Calculations on tetragonal Fe₃B in I4̄, tetragonal with r2SCAN meta-GGA yield a magnetic moment per atom of 1.82 μ_B/atom.
Calculations on monoclinic GaZnAgTe₃ in Cm, monoclinic with HSE06 hybrid DFT yield a magnetic moment per atom of 0.00 μ_B/atom.
Calculations on Cu2GeS3 in Imm2 with r2SCAN meta-GGA yield a magnetic moment per atom of 0.00 μ_B/atom.
With r2SCAN meta-GGA, we obtain for tetragonal In₈MgLi₂ in P4/mmm, tetragonal a magnetic moment per atom of 0.00 μ_B/atom.
With r²SCAN+rVV10, we obtain for TlSbF6 in R-3m a magnetic moment per atom of 0.00 μ_B/atom.
Calculations on ZnGaAsS in R3m with r²SCANh yield a magnetic moment per atom of 0.00 μ_B/atom.
With r2SCAN meta-GGA, we obtain for tetragonal ordered In₀.₅Al₀.₅Bi in I4̄2d, tetragonal a magnetic moment per atom of 0.00 μ_B/atom.
With r²SCAN+U, we obtain for triclinic V₃Fe₂AgO₁₂ in P1̄, triclinic a magnetic moment per atom of 0.00 μ_B/atom.
With HSE06+D3, we obtain for orthorhombic Ag₂ICl₂ in Immm, orthorhombic a magnetic moment per atom of 0.00 μ_B/atom.
Calculations on cubic BeCd₃Se₄ in P4̄3m, cubic with r²SCAN+rVV10 yield a magnetic moment per atom of 0.00 μ_B/atom.
With r²SCAN+rVV10, we obtain for orthorhombic NaB₃H₈ in Pmn2₁, orthorhombic a magnetic moment per atom of 0.00 μ_B/atom.
Calculations on MgPb3 in P-6m2 with r2SCAN meta-GGA yield a magnetic moment per atom of 0.00 μ_B/atom.
Calculations on HgCd2 in I4/mmm with r2SCAN meta-GGA yield a magnetic moment per atom of 0.00 μ_B/atom.
Calculations on trigonal TiTeS in P3m1, trigonal with r²SCAN+rVV10 yield a magnetic moment per atom of 0.00 μ_B/atom.
With HSE06 hybrid DFT, we obtain for monoclinic AlLiSi₂O₆ in C2/c, monoclinic a magnetic moment per atom of 0.00 μ_B/atom.
Calculations on tetragonal Sn₃Ca₅H in I4/mcm, tetragonal with r2SCAN meta-GGA (remark: the magnetic order is undecided) yield a magnetic moment per atom of 0.07 μ_B/atom.